First-principles data

Q: What does PBE0-D3(BJ) give for the gas-phase reaction Si(NEt2)(OMe)3 → Si(NEt2)(OMe)2 + OMe (remark: not checked against measurements)?
A: The ΔH_diss(298 K) of the bond is 480.8 kJ mol⁻¹ and the ΔS(298 K, 1 bar) for the reaction is 185 J/(mol K).

Task: estimate the rev-vdW-DF2 with HSE06 band edges result for Ru replacing Zr (RuZr) in monoclinic ZrO₂ (chemical potentials referenced to the elemental phases) (remark: not checked against measurements).
Answer: ΔHf (EF = E_VBM + Eg/2) 9.05 eV and favored charge state for the Fermi level at the gap center 0.00 e

Q: What does B2GP-PLYP-D3(BJ)//ωB97X-D3(BJ) give for the gas-phase dissociative electron attachment e⁻ + SnCl(NH2)2 → Sn(NH2)2⁻ + Cl (remark: not checked against measurements)?
A: The 0 K thermochemical threshold energy is 1.94 eV.

Task: estimate the HSE result for a vacancy of Ga next to interstitial H in wurtzite GaN (P63mc) (charge -1, spin 1/2, about C1 symmetry, nucleus: N with 3 Ga at 1.93 to 1.94 Å, with the most spin).
Answer: l = 1 component of the spin population in the atom's PAW sphere 0.537 electrons